{"formula": "Mg5Si", "sg": "P-3m1", "xc": "DFT-r2SCAN", "volumetric mass density [g/cm3]": 1.84, "signed distance to the hull of all other phases (positive above) [meV/atom]": 93, "energy of cohesion [eV per atom]": 2.21, "density of states at the Fermi level [per eV per atom]": 0.22}
{"formula": "Al3CO2", "sg": "R-3m", "xc": "r2SCAN+rVV10", "volumetric mass density [g/cm3]": 3.13, "signed distance to the hull of all other phases (positive above) [meV/atom]": 298, "energy of cohesion [eV per atom]": 5.77}
{"formula": "RuO(NO3)2", "sg": "Cmcm", "xc": "r2SCAN+rVV10", "volumetric mass density [g/cm3]": 3.33, "signed distance to the hull of all other phases (positive above) [meV/atom]": 58, "energy of cohesion [eV per atom]": 4.08}
{"formula": "Mg2ZrAu", "sg": "Pnma", "xc": "DFT-r2SCAN", "volumetric mass density [g/cm3]": 6.72, "signed distance to the hull of all other phases (positive above) [meV/atom]": 132, "energy of cohesion [eV per atom]": 3.42, "density of states at the Fermi level [per eV per atom]": 0.54}
{"formula": "BaCu2O2", "sg": "I41/amd", "xc": "DFT-r2SCAN", "volumetric mass density [g/cm3]": 5.98, "energy of cohesion [eV per atom]": 4.60}
{"formula": "MnZn", "sg": "P4/mmm", "case": "nonmagnetic calculation", "xc": "DFT-r2SCAN", "volumetric mass density [g/cm3]": 8.41, "energy of cohesion [eV per atom]": 1.84, "density of states at the Fermi level [per eV per atom]": 1.613}
{"formula": "ScNi5", "sg": "P6/mmm", "xc": "DFT-r2SCAN", "volumetric mass density [g/cm3]": 7.50, "signed distance to the hull of all other phases (positive above) [meV/atom]": 14, "energy of cohesion [eV per atom]": 4.81, "density of states at the Fermi level [per eV per atom]": 0.71}
{"formula": "Nb2Fe", "sg": "Pmmm", "xc": "DFT-r2SCAN", "volumetric mass density [g/cm3]": 8.44, "signed distance to the hull of all other phases (positive above) [meV/atom]": 85, "energy of cohesion [eV per atom]": 5.78, "density of states at the Fermi level [per eV per atom]": 0.81}
{"formula": "Fe2ZrO5", "sg": "C2/c", "xc": "DFT-r2SCAN", "volumetric mass density [g/cm3]": 5.20, "signed distance to the hull of all other phases (positive above) [meV/atom]": 91, "energy of cohesion [eV per atom]": 6.02}
{"formula": "ZrFeSn2", "sg": "Pmmn", "xc": "DFT-r2SCAN", "volumetric mass density [g/cm3]": 7.89, "signed distance to the hull of all other phases (positive above) [meV/atom]": 30, "energy of cohesion [eV per atom]": 4.52, "density of states at the Fermi level [per eV per atom]": 0.39}
{"formula": "V2CoRu3GeAs", "sg": "Pmm2", "xc": "DFT-PBEsol", "volumetric mass density [g/cm3]": 9.80, "signed distance to the hull of all other phases (positive above) [meV/atom]": 151, "density of states at the Fermi level [per eV per atom]": 0.59}
{"formula": "Sn2Sb", "sg": "R-3m", "xc": "r2SCAN+rVV10", "volumetric mass density [g/cm3]": 5.90, "signed distance to the hull of all other phases (positive above) [meV/atom]": 30, "energy of cohesion [eV per atom]": 3.22, "density of states at the Fermi level [per eV per atom]": 0.09}
{"formula": "PdPt9", "sg": "P-6m2", "xc": "DFT-r2SCAN", "volumetric mass density [g/cm3]": 20.24, "signed distance to the hull of all other phases (positive above) [meV/atom]": 20, "energy of cohesion [eV per atom]": 5.52, "density of states at the Fermi level [per eV per atom]": 1.75}
{"formula": "ZrTa2C2", "sg": "P3m1", "case": "nonmagnetic calculation", "xc": "DFT-r2SCAN", "volumetric mass density [g/cm3]": 11.62, "energy of cohesion [eV per atom]": 8.04, "density of states at the Fermi level [per eV per atom]": 0.36}
{"formula": "Ga8O5(BO4)(BO3)3", "sg": "Cm", "xc": "r2SCAN+rVV10", "volumetric mass density [g/cm3]": 4.39, "signed distance to the hull of all other phases (positive above) [meV/atom]": 54, "energy of cohesion [eV per atom]": 5.62}
{"formula": "cubic BaMoO3", "experiment": "density 7.079 g/cm³ (perovskite type, X-ray cell volume)", "xc": "DFT-r2SCAN", "volumetric mass density [g/cm3]": 7.01, "signed distance to the hull of all other phases (positive above) [meV/atom]": -24, "energy of cohesion [eV per atom]": 5.88, "density of states at the Fermi level [per eV per atom]": 0.31}
{"formula": "PdAuIn2", "sg": "Fm-3m", "xc": "r2SCAN+rVV10", "volumetric mass density [g/cm3]": 12.06, "signed distance to the hull of all other phases (positive above) [meV/atom]": 91, "energy of cohesion [eV per atom]": 3.72, "density of states at the Fermi level [per eV per atom]": 0.22}
{"formula": "As2TeS2", "sg": "Pnma", "xc": "r2SCAN+rVV10", "volumetric mass density [g/cm3]": 4.65, "signed distance to the hull of all other phases (positive above) [meV/atom]": 95, "energy of cohesion [eV per atom]": 2.99}
{"formula": "CuAuCrO5", "sg": "C2/m", "xc": "r2SCAN+U", "volumetric mass density [g/cm3]": 4.24, "signed distance to the hull of all other phases (positive above) [meV/atom]": 139}
{"formula": "VNi3P3", "sg": "Cm", "xc": "r2SCAN+rVV10", "volumetric mass density [g/cm3]": 6.29, "signed distance to the hull of all other phases (positive above) [meV/atom]": 48, "energy of cohesion [eV per atom]": 4.93, "density of states at the Fermi level [per eV per atom]": 0.44}
{"formula": "CoTa2O7", "sg": "P21/m", "xc": "r2SCAN+U+rVV10", "volumetric mass density [g/cm3]": 7.93, "signed distance to the hull of all other phases (positive above) [meV/atom]": 115}
{"formula": "FeScAlVN4", "sg": "P4mm", "xc": "DFT-r2SCAN", "volumetric mass density [g/cm3]": 5.12, "signed distance to the hull of all other phases (positive above) [meV/atom]": 196, "energy of cohesion [eV per atom]": 5.65, "density of states at the Fermi level [per eV per atom]": 0.20}
{"formula": "Ni2Fe10O15(SeO3)2", "sg": "P321", "xc": "r2SCAN+U+rVV10", "volumetric mass density [g/cm3]": 5.10, "signed distance to the hull of all other phases (positive above) [meV/atom]": 18}
{"formula": "NaSr3Nb6W3Te3O36", "sg": "P1", "xc": "DFT-r2SCAN", "volumetric mass density [g/cm3]": 5.59, "signed distance to the hull of all other phases (positive above) [meV/atom]": 66, "energy of cohesion [eV per atom]": 5.81, "density of states at the Fermi level [per eV per atom]": 0.09}
{"formula": "Ba2LaAg2", "sg": "C2/m", "xc": "DFT-r2SCAN", "volumetric mass density [g/cm3]": 5.69, "signed distance to the hull of all other phases (positive above) [meV/atom]": 23, "energy of cohesion [eV per atom]": 2.94, "density of states at the Fermi level [per eV per atom]": 0.84}
{"formula": "Ba2MgSe4", "sg": "C222", "xc": "r2SCAN+rVV10", "volumetric mass density [g/cm3]": 4.89, "signed distance to the hull of all other phases (positive above) [meV/atom]": 166, "energy of cohesion [eV per atom]": 4.09, "density of states at the Fermi level [per eV per atom]": 0.12}
{"formula": "ZnIn2SnSb4", "sg": "P4/mmm", "xc": "r2SCAN+rVV10", "volumetric mass density [g/cm3]": 7.01, "signed distance to the hull of all other phases (positive above) [meV/atom]": 198, "energy of cohesion [eV per atom]": 2.65, "density of states at the Fermi level [per eV per atom]": 0.55}
{"formula": "Mg2CdTe3", "sg": "Cc", "xc": "r2SCAN+rVV10", "volumetric mass density [g/cm3]": 4.46, "signed distance to the hull of all other phases (positive above) [meV/atom]": 2, "energy of cohesion [eV per atom]": 2.94}
{"formula": "ZnGaAsO", "sg": "Pca21", "case": "nonmagnetic calculation", "xc": "r2SCAN+rVV10", "volumetric mass density [g/cm3]": 5.22, "energy of cohesion [eV per atom]": 3.59, "density of states at the Fermi level [per eV per atom]": 0.01}
{"formula": "Fe5Ir7", "sg": "Cmmm", "xc": "DFT-r2SCAN", "volumetric mass density [g/cm3]": 16.78, "signed distance to the hull of all other phases (positive above) [meV/atom]": 112, "energy of cohesion [eV per atom]": 6.16, "density of states at the Fermi level [per eV per atom]": 0.71}
{"formula": "Pd5Ag2Si3", "sg": "Pmc21", "xc": "DFT-r2SCAN", "volumetric mass density [g/cm3]": 9.30, "signed distance to the hull of all other phases (positive above) [meV/atom]": 52, "energy of cohesion [eV per atom]": 4.48, "density of states at the Fermi level [per eV per atom]": 0.17}
{"formula": "SrHfSnS5", "sg": "P21/m", "xc": "DFT-r2SCAN", "volumetric mass density [g/cm3]": 4.74, "energy of cohesion [eV per atom]": 4.72}